Calculations on Sc₃Y₂N₅ (C2/m, No. 12) (shear strain of +3.6% between the [001] and [010] directions) with PBE yield an energy relative to the unstrained structure of 6.839 meV per atom and a shear stress σ_s of 4.731 GPa. Calculations on wurtzite aluminium phosphide ((0001) biaxial strain, ε = +2%) with PBEsol yield an energy relative to the unstrained structure of 9.306 meV per atom and an average in-plane normal stress (+ tensile, − compressive) of 3.567 GPa. With PBEsol, we obtain for hexagonal sodium antimonide ((112̄0) biaxial strain, ε = -2.4%) an energy relative to the unstrained structure of 6.734 meV per atom and an average in-plane normal stress (+ tensile, − compressive) of -1.300 GPa. With Stillinger-Weber (force field), we obtain for zinc-blende ZnS (F-43m) (+0.8% biaxial strain in the (001) plane) an energy relative to the unstrained structure of 0.654 meV per atom and an average in-plane normal stress (+ tensile, − compressive) of 0.654 GPa. With Stillinger-Weber (force field), we obtain for Zn₂Cd₄S₃Se₃ (P3m1, No. 156) ((0001) biaxial strain, ε = +0.75%) an energy relative to the unstrained structure of 1.157 meV per atom and an average in-plane normal stress (+ tensile, − compressive) of 1.012 GPa. With PET-OMat-S+D3(BJ) (machine-learned potential), we obtain for MoW₃Se₈ (Imm2, No. 44) ((010) biaxial strain, ε = -4.5%) an energy relative to the unstrained structure of 59.83 meV per atom and an average in-plane normal stress (+ tensile, − compressive) of -11.44 GPa. With PET-MAD-S 1.6 (machine-learned potential), we obtain for Al₆P₂As₃Sb (Cm, No. 8) (uniaxial strain ε = +0.8% along [001]) an energy relative to the unstrained structure of 0.639 meV per atom and a stress along the uniaxial loading direction (positive for tension) of 1.096 GPa. With PBEsol, we obtain for indium(III) nitride ((0001) biaxial strain, ε = +0.75%) an energy relative to the unstrained structure of 1.233 meV per atom and an average in-plane normal stress (+ tensile, − compressive) of 1.819 GPa. Calculations on MnFeCo2 (P4mm) (+1% uniaxial strain along [100]) with MEAM (force field) yield an energy relative to the unstrained structure of 0.575 meV per atom and a stress along the uniaxial loading direction (positive for tension) of 1.585 GPa. With PBEsol, we obtain for NbTaLi₂O₆ (C2, No. 5) ((100) biaxial strain, ε = -1%) an energy relative to the unstrained structure of 1.383 meV per atom and an average in-plane normal stress (+ tensile, − compressive) of -1.413 GPa. With EAM (force field), we obtain for TiW (P21/m) (+1.5% biaxial strain in the (001) plane) an energy relative to the unstrained structure of 7.772 meV per atom and an average in-plane normal stress (+ tensile, − compressive) of 4.804 GPa. With EAM (force field), we obtain for Pt₃FeCo₄ (I4/mmm, No. 139) ((001) biaxial strain, ε = +2%) an energy relative to the unstrained structure of 2.338 meV per atom and an average in-plane normal stress (+ tensile, − compressive) of 1.336 GPa. With PET-OMat-S (machine-learned potential), we obtain for CdMg₃O₄ (Pm3̄m, No. 221) ((001) biaxial strain, ε = +2%) an energy relative to the unstrained structure of 6.056 meV per atom and an average in-plane normal stress (+ tensile, − compressive) of 4.209 GPa. Calculations on Sr2MgWO6 (Fm-3m) (+2.4% biaxial strain in the (001) plane) with PBEsol yield an energy relative to the unstrained structure of 11.14 meV per atom and an average in-plane normal stress (+ tensile, − compressive) of 6.152 GPa. Calculations on aluminum nitride (uniaxial strain ε = -1.5% along [112̄0]) with PBEsol yield an energy relative to the unstrained structure of 2.444 meV per atom and a stress along the uniaxial loading direction (positive for tension) of -4.947 GPa. Calculations on h-BN (P63/mmc) (-1.2% uniaxial strain along [11-20]) with rev-vdW-DF2 yield an energy relative to the unstrained structure of 3.479 meV per atom and a stress along the uniaxial loading direction (positive for tension) of -10.29 GPa. With PBE, we obtain for an ultrathin sheet of Ga₂TeSe (uniaxial Δa/a_0 = +2%, with a the shortest lattice vector) an energy relative to the unstrained structure of 2.227 meV per atom and a uniaxial stress (tension positive) of 1.097 N/m. Calculations on wurtzite CdTe (P63mc) (-1% uniaxial strain along [1-100]) with SevenNet-0 (machine-learned potential) yield an energy relative to the unstrained structure of 0.314 meV per atom and a stress along the uniaxial loading direction (positive for tension) of -0.271 GPa. Calculations on YMg₄Ca (P6̄m2, No. 187) ((0001) biaxial strain, ε = +0.8%) with PET-OMat-S (machine-learned potential) yield an energy relative to the unstrained structure of 0.773 meV per atom and an average in-plane normal stress (+ tensile, − compressive) of 0.567 GPa. With SevenNet-0 (machine-learned potential), we obtain for WHfO₅ (Pm, No. 6) ((100) biaxial strain, ε = +0.75%) an energy relative to the unstrained structure of 0.995 meV per atom and an average in-plane normal stress (+ tensile, − compressive) of 1.445 GPa. Calculations on CuCoMn₂Sb₂ (P4̄m2, No. 115) ((100) biaxial strain, ε = -1.5%) with MACE-MPA-0 (machine-learned potential) yield an energy relative to the unstrained structure of 4.154 meV per atom and an average in-plane normal stress (+ tensile, − compressive) of -2.599 GPa. With PBE, we obtain for LAO (I4/mcm, No. 140) ((001) biaxial strain, ε = +2%) an energy relative to the unstrained structure of 8.239 meV per atom and an average in-plane normal stress (+ tensile, − compressive) of 5.947 GPa. Calculations on GeSi₃ (R3m, No. 160) ((0001) biaxial strain, ε = +0.75%) with Tersoff (force field) yield an energy relative to the unstrained structure of 1.487 meV per atom and an average in-plane normal stress (+ tensile, − compressive) of 1.524 GPa. With PET-MAD-S 1.6 (machine-learned potential), we obtain for Ag₂KPS₄ (I4̄2m, No. 121) ((100) biaxial strain, ε = +1%) an energy relative to the unstrained structure of 0.680 meV per atom and an average in-plane normal stress (+ tensile, − compressive) of 0.457 GPa. With PET-MAD-S 1.6+D3(BJ) (machine-learned potential), we obtain for InGa2As3 (P3m1) (-0.8% biaxial strain in the (10-10) plane) an energy relative to the unstrained structure of 1.159 meV per atom and an average in-plane normal stress (+ tensile, − compressive) of -0.985 GPa. With PBE, we obtain for Fe9Co7 (Pm-3m) (-2.4% uniaxial strain along [110], other dimensions held) (remark: doubtful) an energy relative to the unstrained structure of 7.851 meV per atom. With WC, we obtain for Hg₂SSe (P3m1, No. 156) ((0001) biaxial strain, ε = -2%) an energy relative to the unstrained structure of 5.383 meV per atom and an average in-plane normal stress (+ tensile, − compressive) of -1.555 GPa. With EAM (force field), we obtain for AgNi (R3̄m, No. 166) ((112̄0) biaxial strain, ε = +2%) an energy relative to the unstrained structure of 6.893 meV per atom and an average in-plane normal stress (+ tensile, − compressive) of 3.796 GPa. Calculations on MgZn2S2Se (P3m1) (-3% biaxial strain in the (0001) plane) with revPBE yield an energy relative to the unstrained structure of 15.78 meV per atom and an average in-plane normal stress (+ tensile, − compressive) of -3.778 GPa. Calculations on Ga4PAsSb2 (Pm) (+2.4% uniaxial strain along [100], other dimensions held) with PBE+D3 yield an energy relative to the unstrained structure of 4.210 meV per atom and a stress along the uniaxial loading direction (positive for tension) of 2.115 GPa. With PBEsol, we obtain for AgLuSe₂ (P2₁2₁2₁, No. 19) (uniaxial strain ε = -1.2% along [100]) an energy relative to the unstrained structure of 0.556 meV per atom and a stress along the uniaxial loading direction (positive for tension) of -0.626 GPa. With PBEsol+D3, we obtain for wurtzite gallium(III) arsenide (+3% biaxial (0001) strain at constant perpendicular cell length) an energy relative to the unstrained structure of 21.68 meV per atom and an average in-plane normal stress (+ tensile, − compressive) of 4.792 GPa.